DFT results

Compound	Symmetry	Method	Result
Sc3ZnN	Cmmm	r2SCAN	heat of formation -1.03 eV/atom
La2FeAlO6	R-3	r²SCAN+U	me* in the ab plane 4.2 m_e; electron effective mass along the c axis 3.5 m_e